Computed values

| Compound | Space group | lab value | Functional | Result |
|---|---|---|---|---|
| alpha-quartz-type GaAsO4 | - | density 4.2 g/cm³ (hexagonal, calculated from X-ray cell) | r²SCAN+rVV10 | mass per unit volume 4.34 g cm⁻³; E_coh per atom 4.60 eV per atom |
| BeAl2C2 | P63/mmc | - | HSE06 with spin-orbit coupling | offset of the lowest direct bandgap above the fundamental bandgap (HSE06 hybrid functional with spin–orbit interaction) 1.70 eV; HSE06 band gap reduction due to spin-orbit coupling 0.00 eV |
| LaRhAs | I41md | - | r²SCAN | lowest antisite pair formation energy 1.90 eV |
| Y2ZrO5 | Pnma | - | HSE | calculated E_gap 4.7 eV |
| Y2TeO6 | P212121 | - | r²SCAN | E_form -2.8 eV per atom |
| Ni8Pt | I4/mmm | - | r²SCAN | maximum local magnetic moment 0.87 μB; magnetization 0.76 T; magnitude of the spin polarisation P at the Fermi energy 76 %; ferromagnetic stabilization energy relative to the lowest competing magnetic order 65 meV per magnetic atom |
| GdCd5AlSn5Sb3As9 | P1 | - | HSEsol | V/N 28 A^3/atom |
| Sb2TeSe2 | R-3m | - | r²SCAN+rVV10 | incompressibility 34 GPa |
| Ba3PbO5 | P4/ncc | - | r²SCAN+rVV10 | magnetic moment per atom 0.0 μB per atom |
| CsLiSn2 | Fd-3m | - | r²SCAN+rVV10 | calculated lowest direct bandgap 0.73 eV |
| CdSnAs2 | Pbam | CdSnAs2 (chalcopyrite, I-42d): density 5.72 g/cm³ | GGA-PBEsol | mass per unit volume 5.52 g cm⁻³; E_compound − E_competing phases 54 meV per atom; total density of states (TDOS) at E_F 0.01 per eV per atom |
| PdF4 | Fdd2 | - | r²SCAN+rVV10 | incompressibility 47 GPa |